Simulation summary

Crystal & System & Functional & Remark & Result \\
\hline
isolated system of one neutral lutetium atom and one neutral lead atom & lowest electronic state found, relative to the separate atoms & scalar-relativistic r2SCAN & not checked against measurements; lacks spin-orbit coupling, which matters here & interaction energy (2 Å apart) 4.649 eV; interaction energy (2.2 Å apart) 0.857 eV; interaction energy (2.4 Å apart) -0.944 eV; interaction energy (2.6 Å apart) -1.712 eV \\
isolated system of one neutral hafnium atom and one neutral mercury atom & lowest electronic state found, relative to the separate atoms & scalar-relativistic ωB97M-V & not checked against measurements & interaction energy (1 Å apart) 315.2 eV \\